Simulation summary

Q: What does DFT-PBEsol give for the neutral V_{As} defect (site 1 of 5) in triclinic InAl5PAs5 (P1) (36-atom cell, from the pure elements)?
A: The formation enthalpy is 3.38 eV.

Task: estimate the DFT-r2SCAN result for the neutral v_{Zr} defect in cubic ZrV4W (F-43m) (24-atom cell, from the pure elements).
Answer: formation enthalpy 5.42 eV

Q: What does DFT-PBEsol give for the neutral V_{Sn} defect (4-fold site) in tetragonal ordered BaMg2Sn1.5Ge0.5 (P-4m2) (30-atom cell, from the pure elements)?
A: The formation enthalpy is 0.82 eV.

Task: estimate the DFT-r2SCAN result for a neutral C interstitial in Ca2Zn3GaGe4 (P-4m2) (30-atom cell, from the pure elements).
Answer: formation enthalpy 2.51 eV

Q: What does SevenNet-0 (machine-learned potential) give for the neutral V_{O} defect (site 3 of 8) in trigonal ordered Mg0.375Cd0.125Zn0.5O (P3m1) (48-atom cell, from the pure elements)?
A: The formation enthalpy is 2.10 eV.

Q: What does DFT-PBEsol give for a neutral H interstitial in YIr3 (C2/m) (36-atom cell, Y-rich)?
A: The formation enthalpy is 0.18 eV.

Task: estimate the DFT-r2SCAN result for a neutral In vacancy in InCoSb (F-43m) (24-atom cell, from the pure elements).
Answer: formation enthalpy 1.36 eV

Task: estimate the optB88-vdW result for a neutral Bi vacancy (next to 3 Bi and 3 Se) in SnBiSe (P3m1) (24-atom cell, from the pure elements) (remark: doubtful: it includes the strain energy of another functional's geometry).
Answer: formation enthalpy 1.20 eV

Q: What does DFT-PBEsol give for the neutral Ni_{Pd} defect in cubic Pd2NiZn (Fm-3m) (32-atom cell, from the pure elements)?
A: The formation enthalpy is 0.60 eV.

Task: estimate the mBEEF result for a neutral V interstitial in VNbO4 (Pmma) (24-atom cell, from the pure elements) (remark: doubtful: it includes the strain energy of another functional's geometry).
Answer: formation enthalpy 2.00 eV

Q: What does DFT-r2SCAN give for a neutral Sb-on-Br antisite in Sr3SbBr3 (Pm-3m) (28-atom cell, from the pure elements)?
A: The formation enthalpy is 4.43 eV.

Q: What does r²SCAN+SOC give for a neutral B-on-Pt antisite (12-fold site) in CaPt3B (Pm) (30-atom cell, from the pure elements) (remark: doubtful: it includes the strain energy of another functional's geometry)?
A: The formation enthalpy is 2.36 eV.

Task: estimate the optPBE-vdW result for the neutral Ti_{i} defect in tetragonal ordered Zr0.25Ti0.75O2 (P-4m2) (48-atom cell, from the pure elements) (remark: doubtful: it includes the strain energy of another functional's geometry).
Answer: formation enthalpy 0.04 eV

Q: What does DFT-PBEsol give for a neutral N vacancy (next to 1 Al and 3 Ga) in GaAl3N3As (P3m1) (32-atom cell, from the pure elements)?
A: The formation enthalpy is 3.14 eV.

Task: estimate the PET-OMat-S (machine-learned potential) result for the neutral v_{S} defect (site 2 of 4) in trigonal W3VS4Se4 (P3m1) (36-atom cell, from the pure elements) (remark: doubtful: it includes the strain energy of another functional's geometry).
Answer: formation enthalpy 1.83 eV

Task: estimate the DFT-PBEsol result for the neutral V_{Ga} defect (site 3 of 3) in monoclinic Ga3Al3N5P (Cm) (36-atom cell, from the pure elements).
Answer: formation enthalpy 5.72 eV

Q: What does DFT (LDA) give for the neutral V_{Li} defect in cubic LiSr2RuO6 (Fm-3m) (40-atom cell, from the pure elements) (remark: doubtful: it includes the strain energy of another functional's geometry)?
A: The formation enthalpy is 5.15 eV.

Q: What does DFT (LDA) give for a neutral P interstitial in YNi2GeP (I4mm) (25-atom cell, from the pure elements) (remark: doubtful: it includes the strain energy of another functional's geometry)?
A: The formation enthalpy is 2.33 eV.

Q: What does DFT-HSE06 give for the neutral v_{W} defect (site 2 of 3) in orthorhombic VW3N4 (Pmm2) (32-atom cell, from the pure elements) (remark: doubtful: it includes the strain energy of another functional's geometry)?
A: The formation enthalpy is -2.71 eV.

Task: estimate the DFT-HSE06 result for the neutral Ge_{C} defect (site 1 of 3) in monoclinic Ge8Si5C3 (Cm) (48-atom cell, from the pure elements) (remark: doubtful: it includes the strain energy of another functional's geometry).
Answer: formation enthalpy -2.00 eV

Q: What does DFT-r2SCAN give for the neutral V_{Sr} defect in monoclinic SrPbCdO2Cl2 (Cm) (28-atom cell, from the pure elements)?
A: The formation enthalpy is 8.76 eV.

Task: estimate the MS1 result for a neutral Si vacancy (next to 2 Ni and 1 Si) in Sr2NiSi3 (Pmm2) (24-atom cell, from the pure elements) (remark: doubtful: it includes the strain energy of another functional's geometry).
Answer: formation enthalpy 2.10 eV

Task: estimate the MS2 result for the neutral V_{O} defect (site 4 of 4) in hexagonal Sn6GeO8 (P6_3mc) (30-atom cell, from the pure elements) (remark: doubtful: it includes the strain energy of another functional's geometry).
Answer: formation enthalpy 3.41 eV

Q: What does MACE-MPA-0 (machine-learned potential) give for the neutral V_{Si} defect (site 2 of 5) in monoclinic Ge5Si7 (P2) (48-atom cell, Ge-rich)?
A: The formation enthalpy is 2.30 eV.

Q: What does vdW-DF give for the neutral H_{i} defect in tetragonal MgHf4N5 (I4/m) (30-atom cell, from the pure elements) (remark: doubtful: it includes the strain energy of another functional's geometry)?
A: The formation enthalpy is 1.78 eV.

Q: What does r²SCAN+SOC give for the neutral Te_{Cd} defect (next to 1 Se and 3 Te) in trigonal ordered Mg0.25Cd0.75Se0.25Te0.75 (P3m1) (32-atom cell, from the pure elements) (remark: doubtful: it includes the strain energy of another functional's geometry)?
A: The formation enthalpy is 2.63 eV.

Task: estimate the PET-OMAD-S (machine-learned potential) result for a neutral Sb vacancy (site 3 of 7) in InGa7PSb7 (Cm) (32-atom cell, from the pure elements).
Answer: formation enthalpy 2.51 eV

Task: estimate the DFT-r2SCAN result for the neutral V_{Ir} defect in orthorhombic HfIrGe (Pnma) (24-atom cell, from the pure elements).
Answer: formation enthalpy 1.99 eV

Task: estimate the DFT-PBEsol result for a neutral O vacancy in Y3NO3 (R-3m) (28-atom cell, from the pure elements).
Answer: formation enthalpy 6.70 eV

Q: What does r²SCAN+D3(BJ)-ATM give for the neutral V_{Pt} defect (10-fold site) in hexagonal HfPtAl (P-62c) (36-atom cell, from the pure elements)?
A: The formation enthalpy is 4.41 eV.

Task: estimate the PET-OMat-S (machine-learned potential) result for the neutral As_{Sb} defect in orthorhombic Al6As5Sb (Pmm2) (48-atom cell, from the pure elements).
Answer: formation enthalpy -0.78 eV

Q: What does MACE-MPA-0 (machine-learned potential) give for the neutral Os_{Y} defect in hexagonal YOs3B2 (P6/mmm) (36-atom cell, from the pure elements)?
A: The formation enthalpy is 3.44 eV.